DFT results

cubic BaTiO3 in Pm-3m / DFT-r2SCAN (remark: doubtful) / hole effective mass m_h* harmonically averaged over directions: 1.185 m0
monoclinic SnPtSSe3 in Pm, nanosheet, thickness of 2 layers / PBE+D3(BJ) / hole effective mass m_h* harmonically averaged over directions: 0.406 m0
orthorhombic ordered Mg0.5Cd0.5Te0.5Se0.5 in I2_12_12_1 / PBE+D3 / hole effective mass m_h* harmonically averaged over directions: 0.273 m0 / ΔE_mix vs. I-42d MgCdTe2 and I-42d MgCdSe2: 12.92 meV atom⁻¹
triclinic ordered Si1.5Ge0.5As2O in P1 / mBJ / hole effective mass m_h* harmonically averaged over directions: 0.642 m0
rhombohedral Hf2CoAuSn2 in R3m / DFT (LDA) / hole effective mass m_h* harmonically averaged over directions: 0.477 m0
orthorhombic Sn2Si9Ge in Fmm2 / vdW-DF2 / hole effective mass m_h* harmonically averaged over directions: 0.266 m0
ε-indium(II) selenide in P-6m2 / vdW-DF2 (remark: doubtful: the gap is so narrow that the bands may be inverted) / hole effective mass m_h* harmonically averaged over directions: 0.067 m0; vs experiment: InSe (hexagonal): hole mass = 0.5 m_e (in the basal plane)
Ag3TeS3Cl in R3m / DFT-PBE / hole effective mass m_h* harmonically averaged over directions: 1.010 m0
monoclinic Sn3S2Se4 in C2/m, nanosheet, thickness of 2 layers / PBE+D3(BJ) / hole effective mass m_h* harmonically averaged over directions: 0.348 m0
monoclinic Mg3BeO4 in Cm / DFT-r2SCAN (remark: doubtful) / hole effective mass m_h* harmonically averaged over directions: 1.280 m0
tetragonal germanous oxide in P4/nmm, nanosheet, 1-layer slab / GLLB-SC / hole effective mass m_h* harmonically averaged over directions: 8.599 m0
ordered Al0.25In0.5Ga0.25Se, nanosheet / DFT-PBE / hole effective mass m_h* harmonically averaged over directions: 3.121 m0 / mixing enthalpy ΔH_mix with respect to In3GaSe4 and Al3GaSe4 in the same 2D structure: -5.373 meV atom⁻¹
AlGa3Te2Se2 in Cm / PBE+D3(BJ) / hole effective mass m_h* harmonically averaged over directions: 0.210 m0 / ΔE_mix vs. R3m Al2TeSe and R3m Ga2TeSe: -5.851 meV atom⁻¹
2H-WSSe in P63mc, sheet, 1 layer / DFT (LDA) / hole effective mass m_h* harmonically averaged over directions: 0.469 m0
triclinic ordered BaSi0.75Ge0.25O3 in P1 / DFT-r2SCAN / hole effective mass m_h* harmonically averaged over directions: 3.769 m0
monoclinic HfZrN2S in Cm / DFT-PBEsol / hole effective mass m_h* harmonically averaged over directions: 0.465 m0
MgZnSe2 in P3m1 / GLLB-SC / hole effective mass m_h* harmonically averaged over directions: 0.417 m0
monoclinic ordered SnSi1.5Ge0.5N4 in Pm / DFT-PBEsol (remark: doubtful) / hole effective mass m_h* harmonically averaged over directions: 5.428 m0
monoclinic ordered ZnSn0.5Si0.5N2 in Pc / DFT-PBE / hole effective mass m_h* harmonically averaged over directions: 0.924 m0
tetragonal ordered Cs1.5K0.5LiLaCl6 in P-4m2 / optB88-vdW (remark: doubtful) / hole effective mass m_h* harmonically averaged over directions: 2.030 m0
trigonal ordered GaTe0.5Se0.5 in P3m1 / PBE+D4 / hole effective mass m_h* harmonically averaged over directions: 0.113 m0
cubic ordered AlAs0.75P0.25 in P-43m / DFT-PBEsol / hole effective mass m_h* harmonically averaged over directions: 0.254 m0 / arithmetic mean of the Voigt and Reuss shear moduli: 41.13 GPa / E_Hill: 104.5 GPa / highest phonon frequency at q = 0 for the cell used in the calculation: 395.7 cm^-1 / ΔE_mix vs. F-43m AlP and F-43m AlAs: 5.167 meV atom⁻¹ / Poisson's ratio ν_H in the Hill approximation: 0.271
cubic ordered Mg0.5Zn0.5Al2O4 in F-43m / PBE+D3(BJ) (remark: doubtful) / hole effective mass m_h* harmonically averaged over directions: 1.081 m0
rhombohedral ordered Mg0.4Cd0.4Hg0.2S in R3m / PBE+D3 / hole effective mass m_h* harmonically averaged over directions: 0.396 m0